Calculated properties

WZ InP by PET-OMAD-S (machine-learned potential) -> bulk modulus B0 64 GPa [experiment: InP (cubic, F-43m): bulk modulus 71 GPa]
hexagonal BiCd3PAs2 (space group P-6m2) by LDA -> mean atomic volume 28.9 Å^3/atom
h-BN (space group P63/mmc) by LDA (VWN) -> calculated band-gap energy 3.36 eV [experiment: band gap 6.0 eV (hexagonal, direct)]
In2AlN3 (space group I-4m2) by PW91 -> directionally averaged hole effective mass (harmonic mean) 0.175 m₀